Calculated properties

| formula | space group | theory | formation energy [eV per atom] |
|---|---|---|---|
| cubic ScVAl4 | F-43m, #216 | r2SCAN | -0.29 |
| CsPbI2Br perovskite | P4/mmm | r2SCAN+rVV10 | -1.24 |
| monoclinic lead bismuth oxyiodide | P21/m, #11 | r2SCAN | -1.19 |
| tetragonal thorium nitride fluoride | P4/nmm, #129 | r2SCAN | -3.01 |